gas-phase dissociative ionization e⁻ + HfMe(OMe) → Hf(OMe)⁺ + CH3 + 2 e⁻
functional: B2GP-PLYP-D3(BJ)//ωB97X-D3(BJ)
remark: not checked against measurements
thermodynamic energy threshold E_thr at 0 K: 8.95 eV

F⁻ production by DEA to gas-phase SiF(NH2) with Si(NH2) as the neutral fragment
functional: r2SCAN-D4//ωB97X-D3(BJ)
remark: not checked against measurements
thermodynamic energy threshold E_thr at 0 K: 2.93 eV

electron-impact fragmentation of CrOCl gas into the cation CrO⁺ and the atomic anion Cl⁻
functional: PBE0-D3(BJ)//ωB97X-D3(BJ)
remark: not checked against measurements
thermodynamic energy threshold E_thr at 0 K: 8.96 eV

gas-phase dissociative ionization e⁻ + WF6(PMe3) → WF5(PMe3) + F⁺ + 2 e⁻
functional: r2SCAN-D4//ωB97X-D3(BJ)
remark: not checked against measurements
thermodynamic energy threshold E_thr at 0 K: 21.88 eV

gas-phase dissociative electron attachment e⁻ + BH2(OMe) → BH2 + OCH3⁻
functional: PBE0-D3(BJ)//ωB97X-D3(BJ)
remark: not checked against measurements
thermodynamic energy threshold E_thr at 0 K: 4.42 eV

gas-phase dissociative electron attachment e⁻ + PCl2(NHMe) → PCl2 + NHMe⁻
functional: r2SCAN-D4//ωB97X-D3(BJ)
remark: not checked against measurements
thermodynamic energy threshold E_thr at 0 K: 2.78 eV

gas-phase dissociative ionization e⁻ + InMe(OH)2 → InMe(OH)⁺ + OH + 2 e⁻
functional: B2GP-PLYP-D3(BJ)//ωB97X-D3(BJ)
remark: not checked against measurements
thermodynamic energy threshold E_thr at 0 K: 10.36 eV

the gas-phase dissociative ionization e⁻ + PCl2(OSiMe3) → PCl2⁺ + OSiMe3 + 2 e⁻
functional: PBE0-D3(BJ)//ωB97X-D3(BJ)
remark: not checked against measurements
thermodynamic energy threshold E_thr at 0 K: 12.94 eV

gas-phase DEA reaction CH3F + e⁻ → CH3⁻ + F
functional: B2GP-PLYP-D3(BJ)//ωB97X-D3(BJ)
remark: not checked against measurements
thermodynamic energy threshold E_thr at 0 K: 4.66 eV

gas-phase dissociative ionization e⁻ + Et2O → CH3CH2OCH2⁺ + CH3 + 2 e⁻, parent molecule: diethyl ether
functional: B2GP-PLYP-D3(BJ)//ωB97X-D3(BJ)
remark: this method's mean absolute error is over its lab check's limit
thermodynamic energy threshold E_thr at 0 K: 10.31 eV

gas-phase dissociative ionization e⁻ + SbMe2(NCO) → SbMe2⁺ + NCO + 2 e⁻
functional: CCSD(T)//ωB97X-D3(BJ)
remark: not checked against measurements
thermodynamic energy threshold E_thr at 0 K: 11.05 eV

Cl⁻ production by DEA to gas-phase SOCl2 with SOCl as the neutral fragment
functional: r2SCAN-D4//ωB97X-D3(BJ)
remark: not checked against measurements
thermodynamic energy threshold E_thr at 0 K: -1.32 eV

gas-phase ion-pair process e⁻ + MoO2(OH)2 → MoO2(OH)⁺ + OH⁻ + e⁻
functional: PBE0-D3(BJ)//ωB97X-D3(BJ)
remark: not checked against measurements
thermodynamic energy threshold E_thr at 0 K: 11.95 eV

gas-phase dissociative electron attachment e⁻ + Nb(vinyl)Cl4 → NbCl4⁻ + C2H3
functional: PBE0-D3(BJ)//ωB97X-D3(BJ)
remark: not checked against measurements
thermodynamic energy threshold E_thr at 0 K: -0.58 eV

gas-phase dissociative electron attachment e⁻ + AlMe(tBu) → AlMe + tBu⁻
functional: ωB97M-V//ωB97X-D3(BJ)
remark: not checked against measurements
thermodynamic energy threshold E_thr at 0 K: 1.34 eV

the gas-phase dissociative ionization e⁻ + SbO2F → SbO2⁺ + F + 2 e⁻
functional: B2GP-PLYP-D3(BJ)//ωB97X-D3(BJ)
remark: not checked against measurements; a ground state's spin is unsure
thermodynamic energy threshold E_thr at 0 K: 14.00 eV

the gas-phase ion-pair formation e⁻ + Y(iPr-fmd) → Y⁺ + iPr-fmd⁻ + e⁻, iPr-fmd: N,N'-diisopropylformamidinato
functional: r2SCAN-D4//ωB97X-D3(BJ)
remark: not checked against measurements; a ground state's spin is unsure
thermodynamic energy threshold E_thr at 0 K: 8.61 eV

electron-impact fragmentation of Ni(CO)2(NH3) gas into the anion Ni(CO)2⁻ and the cation NH3⁺
functional: PBE0-D3(BJ)//ωB97X-D3(BJ)
remark: not checked against measurements; the double hybrid and the other functionals disagree
thermodynamic energy threshold E_thr at 0 K: 10.28 eV

the gas-phase ion-pair formation e⁻ + In(EtCp)Me2 → In(EtCp)Me⁺ + CH3⁻ + e⁻
functional: PBE0-D3(BJ)//ωB97X-D3(BJ)
remark: not checked against measurements
thermodynamic energy threshold E_thr at 0 K: 8.20 eV

gas-phase electron-impact dissociative ionization e + (COF)2 → FCO⁺ + FCO + 2e, parent molecule: oxalyl fluoride
functional: PBE0-D3(BJ)//ωB97X-D3(BJ)
thermodynamic energy threshold E_thr at 0 K: 13.04 eV

the gas-phase dissociative ionization e⁻ + SiF2(NH3) → SiF2 + NH3⁺ + 2 e⁻
functional: r2SCAN-D4//ωB97X-D3(BJ)
remark: not checked against measurements
thermodynamic energy threshold E_thr at 0 K: 10.67 eV

gas-phase ion-pair process e⁻ + Ge(SH)3 → Ge(SH)2⁺ + SH⁻ + e⁻
functional: CCSD(T)//ωB97X-D3(BJ)
remark: not checked against measurements
thermodynamic energy threshold E_thr at 0 K: 8.04 eV

F⁻ production by DEA to gas-phase SnH2F2 with SnH2F as the neutral fragment
functional: ωB97M-V//ωB97X-D3(BJ)
remark: not checked against measurements
thermodynamic energy threshold E_thr at 0 K: 1.70 eV

the gas-phase dissociative ionization e⁻ + GaBr3(C2H4) → GaBr3⁺ + C2H4 + 2 e⁻
functional: PBE0-D3(BJ)//ωB97X-D3(BJ)
remark: not checked against measurements
thermodynamic energy threshold E_thr at 0 K: 10.65 eV